DFT results

## ScTiSe3 in C2/m
r2SCAN meta-GGA results
mean atoms-in-molecules (AIM) charge on Sc: 1.77 e
mean atoms-in-molecules (AIM) charge on Ti: 1.63 e
mean atoms-in-molecules (AIM) charge on Se: -1.14 e

## CaPb3I2Br6 in C2/m
r2SCAN+rVV10 results
mean atoms-in-molecules (AIM) charge on Ca: 1.57 e
mean atoms-in-molecules (AIM) charge on Pb: 1.15 e
mean atoms-in-molecules (AIM) charge on I: -0.49 e
mean atoms-in-molecules (AIM) charge on Br: -0.67 e

## BaCo2(PO4)2 in P-3, trigonal
r2SCAN+U results
mean atoms-in-molecules (AIM) charge on Ba: 1.72 e
mean atoms-in-molecules (AIM) charge on Co: 1.44 e
mean atoms-in-molecules (AIM) charge on P: 3.88 e
mean atoms-in-molecules (AIM) charge on O: -1.55 e

## BaPdZnIn in R3m
r2SCAN meta-GGA results
mean atoms-in-molecules (AIM) charge on Ba: 1.23 e
mean atoms-in-molecules (AIM) charge on Pd: -0.97 e
mean atoms-in-molecules (AIM) charge on Zn: -0.02 e
mean atoms-in-molecules (AIM) charge on In: -0.24 e